Computed values

At the r2SCAN+rVV10 level, a (111)-oriented surface of iron arsenide (Fe<sub>3</sub>As) (space group Pm-3m) (8.3 Å thick film) (remark: doubtful) shows a surface energy of 1.8 J/m2.